- gas-phase reaction WO2Cl2 + NH3 → WO2Cl(NH2) + HCl: PBE0-D3(BJ) imaginary frequency of the transition state (absolute value) 491 1/cm, length of the N-H bond being cleaved at the first-order saddle point 1.439 Å, length of the W-Cl bond being cleaved at the first-order saddle point 3.076 Å, forming Cl-H bond length in the transition state 1.437 Å, forming W-N bond length in the transition state 2.034 Å